Calculated properties

With a fit to the RPA's screening (on r2SCAN's bands), we obtain for tetragonal NbO(PO4) a screening wave vector of 1.38 Å⁻¹. Calculations on La3AsTe3 (Pnma, #62) with r2SCAN+rVV10 yield a net spin moment of 0.00 μ_B/atom. With r2SCAN meta-GGA, we obtain for B2 HfCo(110) surface a work function Φ of 4.13 eV. Calculations on the (101) surface of Ni4Rh (I4/m) with r2SCAN meta-GGA yield a surface energy γ of 2.52 J/m².